DFT results

A surface O atom (bonded to 3 Hf, and to Ru of the adsorbate; 1.4 Å below the adsorbate-free surface's top heavy atom; one of 2 alike) beside the adsorbed product of the step O-H* + RuCp2 → O-Ru(C5H5)* + CpH on hydroxylated monoclinic HfO₂(1̄11) surface (2.3 terminal OH/nm², 2.3 bridging OH/nm²) (coverage = 0.76/nm2) was studied in r²SCAN ΔSCF on r²SCAN+rVV10 geometries (remark: its lab check passed, but had no case like this; the product may have lower forms), where its core-level O 1s binding energy (from the vacuum level of the adsorbate-free surface, calibrated to one measured line) equals 535.13 eV, its core-level O 1s binding-energy shift (relative to the substrate's own line) equals -0.08 eV, its initial-state part of the O 1s shift (relative to the substrate's own line) equals 0.13 eV and its final-state (screening) part of the O 1s shift (relative to the substrate's own line) equals -0.21 eV.
Within HSE06 ΔSCF on r²SCAN+rVV10 geometries, a surface O atom (bonded to 2 Al, and to Al of the adsorbate; accepting an H bond from O; level with the adsorbate-free surface's top heavy atom; one of 2 alike) beside the adsorbed product of the step (O)2AlMe* + H2O → (O)2Al(OH)* + CH4 (earlier: AlMe3 monomer binds at O-H and loses Me as CH4, then the grafted group loses Me as CH4 to another O-H) on α-Al₂O₃ (0001) (hydroxylated, bridging OH: 15.3 nm⁻²) (coverage = 0.73/nm2) (remark: its lab check passed, but had no case like this; the product may have lower forms) is found to have a core-level O 1s binding energy (from the vacuum level of the adsorbate-free surface, calibrated to one measured line) of 533.94 eV and a core-level O 1s binding-energy shift (relative to the substrate's own line) of -0.21 eV.
A surface O atom (bonded to H and Si, and to Mo of the adsorbate; 0.3 Å below the adsorbate-free surface's top heavy atom) beside the adsorbed product of the step O-MoOCl3* + H → O-MoOCl2* + HCl (earlier: MoOCl4 binds at O-H and loses Cl as HCl) on α-cristobalite SiO₂(101) surface with 4.9 single silanol groups per nm² (coverage = 0.61/nm2) was studied in r²SCAN ΔSCF on r²SCAN+rVV10 geometries (remark: its lab check passed, but had no case like this; the product may have lower forms), where its core-level O 1s binding energy (from the vacuum level of the adsorbate-free surface, calibrated to one measured line) equals 539.36 eV, its core-level O 1s binding-energy shift (relative to the substrate's own line) equals 1.38 eV, its initial-state part of the O 1s shift (relative to the substrate's own line) equals 1.32 eV and its final-state (screening) part of the O 1s shift (relative to the substrate's own line) equals 0.06 eV.
Within r²SCAN ΔSCF on r²SCAN+rVV10 geometries, an O atom (in HO2; bonded to H and O, and to Zn of the surface) of reacted H2O2 (split into HO2 (on Zn) and H (on O)) on bare a-InGaZnO₄ (coverage = 0.86/nm2) (remark: its lab check passed, but had no case like this; one small patch, and a learned potential made the glass; other products may be lower; less sure, as electrons probably drifted into a level that the hole pulls down) is found to have a core-level O 1s binding energy (from the vacuum level of the adsorbate-free surface, calibrated to one measured line) of 540.08 eV, a core-level O 1s binding-energy shift (relative to the substrate's own line) of 4.04 eV and a final-state (screening) part of the O 1s shift (relative to the substrate's own line) of 1.28 eV.